LAK on r²SCAN geometries gives an O atom (bonded to 1 In and 3 Zn; 3.26 Å from the defect) at an O vacancy (charge +2; the missing O was bonded to 2 In and 1 Ga; nearest metals In at 2.6 Å, In at 2.6 Å, Zn at 2.8 Å, In at 2.9 Å and Ga at 3.1 Å) in a-InGaZnO4 cooled at a rate of 270 × 10¹² K/s (remark: such values missed their lab check; a learned potential made the glass) a ¹⁷O NMR quadrupolar coupling parameter C_Q of 1.54 MHz.